LaZn2NbN4 [P3121] | r2SCAN with independent particles and HSE06's gap | νd: 14.1 | polarization anisotropy of the absorption onset: 0.01 eV | high-frequency dielectric constant ε∞ in the independent-particle approximation: 6.82 | theoretical maximum solar cell efficiency for a film 500 nm thick: 1.7 % | absorption coefficient at 589 nm: 0.00 per μm
Rb3Cu7O5 [P-62c] | r2SCAN+U | E_f: -0.80 eV per atom
InSiAsS [R3m] | r2SCAN+rVV10 | crystal density: 4.22 g/cm³ | E_hull (compound itself excluded from the hull): 117 meV/atom | cohesive energy per atom: 3.75 eV per atom
PbCu6O8 [Fm-3m], temperature: 300, grain: 50 | Boltzmann equation in PET-MAD, on a structure that the potential relaxed and DFT didn't | MLIP-BTE ⟨κ_lat⟩ at 300 K: 11.21 W/(m K) | highest principal lattice thermal conductivity at 300 K from the Peierls–Boltzmann equation with a machine-learned force field: 11.21 W/(m K) | smallest principal value of the MLIP-based BTE lattice thermal conductivity tensor at 300 K: 11.21 W/(m K) | κL anisotropy (max/min) at 300 K from the phonon BTE with an ML potential: 1.00 | isotopically pure mean κL at 300 K (MLIP, BTE): 11.37 W/(m K) | avg. phonon linewidth/frequency (300 K, BTE, ML potential): 1.41 %
KBaGeNbO6 [F-43m] | r²SCAN | theoretical smallest direct gap: 3.39 eV
Ag3AuSb4Te4 [Pc] | r2SCAN+rVV10 | magnetic moment per atom: 0.00 μB/atom
HfZr [P-6m2], (10-10) surface | r²SCAN | γ_surf: 1.94 J m-2
ScZr4B4C3 [P-3m1] | GGA-PBEsol | crystal density: 5.94 g/cm³ | E_hull (compound itself excluded from the hull): 72 meV/atom | total DOS at the Fermi energy: 0.15 per eV per atom